Computed values

When tricarbonyl(trimethylenemethane)ruthenium adsorbed on a full inhibitor layer of p-toluidine (bound by toluidine → C7H8N* + ½ H2; 1.9 per nm²), less one molecule per cell, on pristine Ru(0001) (A = 1.57 nm², P = 10 Pa) is calculated with transition-state theory on r²SCAN+rVV10 (remark: not checked against measurements; with estimated vibrations), the base-10 logarithm of the equilibrium fractional coverage of the intact adsorbate at 250 °C, without reactions is 0.0.